PBEsol on r2SCAN geometries predicts that the model's only Pt atom bonded to eight Pt and one O in the electrode in a stack of amorphous HfO2 between Pt(111) electrodes (remark: atoms' shifts narrowly missed their lab check; one small model of the interface; the stack has a lower, rebuilt form) has an initial-state ΔE_B(Pt 4f) relative to the mean E_B inside the electrode of 0.00 eV.
B2GP-PLYP-D3(BJ)//ωB97X-D3(BJ) gives the gas-phase DEA reaction ZnHBr + e⁻ → ZnH + Br⁻ (remark: not checked against measurements) a 0 K thermochemical limit for the reaction of 0.80 eV.